We ran PBE0-D3(BJ)//ωB97X-D3(BJ) on gaseous InMe(PH3) (name: methyl(phosphine)indium) (remark: not checked against measurements; more diffuse functions might bind the anion more) and found that its adiabatic electron affinity is 0.15 eV and its anion vertical detachment energy is 0.19 eV.
When the reaction Hf(NMe2)4 → C8H23HfN4* + H* (by C-H scission; Hf(NMe2)4 = tetrakis(dimethylamido)hafnium) at a full inhibitor layer of chlorotrimethylsilane (bound by SiMe3Cl → SiC3H9* + Cl*; 2.0 per nm²) on bare W(110) (1.48 nm² cell, gas at 10 Pa) is calculated with transition-state theory on rev-vdW-DF2//r2SCAN+rVV10 (remark: not checked against measurements; the inhibitors move aside, over an unknown barrier; with estimated vibrations), the Arrhenius activation energy of the reaction from the adsorbed state (250 °C) is 0.77 eV, the log10 of the rate constant of the reaction from the adsorbed state in s⁻¹ (250 °C) is 1.1 and the log10 of the reaction probability per collision (250 °C) is -11.1.